DFT results

compound; case; theory; remark; log10 of the rate constant of the reaction from the adsorbed state in s⁻¹ (250 °C)
SiOCH model surface of methylated a-SiO₂ (2.8 Si-CH₃/nm², 1.4 OH/nm²); "reaction O-[C3H9Si]* + HfCl4 → O-HfCl3* + [C3H9Si]Cl at a full inhibitor layer of (dimethylamino)trimethylsilane (bound by SiMe3(NMe2) + H* → SiC3H9* + C2H7N; 0.7 per nm²), 1.45 nm² cell, gas at 10 Pa"; transition-state theory on rev-vdW-DF2//r2SCAN+rVV10; "not checked against measurements; one patch of a glass that a learned potential made; the slab may have a lower form; with estimated vibrations"; -0.3